{"formula": "monoclinic lithium zinc oxide LiZn2O3", "sg": "C2/c", "xc": "DFT (r2SCAN)", "shortest Li–neighbor distance in the first coordination shell [Å]": 2.100, "longest Li bond length in the first coordination shell [Å]": 2.137}
{"formula": "monoclinic Li5SbO5", "sg": "C2/m", "xc": "DFT (PBEsol)", "shortest Li–neighbor distance in the first coordination shell [Å]": 1.942, "longest Li bond length in the first coordination shell [Å]": 2.225}
{"formula": "monoclinic ZrLi2O3", "xc": "DFT (PBE)", "shortest Li–neighbor distance in the first coordination shell [Å]": 2.055, "longest Li bond length in the first coordination shell [Å]": 2.438}
{"formula": "LiTaO3", "sg": "C2/c", "xc": "DFT (PBE)", "shortest Li–neighbor distance in the first coordination shell [Å]": 2.015, "longest Li bond length in the first coordination shell [Å]": 2.265}
{"formula": "monoclinic lithium chromium sulfide LiCrS2", "sg": "C2/m", "xc": "DFT (PBEsol)", "shortest Li–neighbor distance in the first coordination shell [Å]": 2.538, "longest Li bond length in the first coordination shell [Å]": 2.566}
{"formula": "monoclinic lithium niobium oxide LiNbO3", "sg": "P21/c", "xc": "DFT (PBEsol)", "shortest Li–neighbor distance in the first coordination shell [Å]": 1.905, "longest Li bond length in the first coordination shell [Å]": 2.249}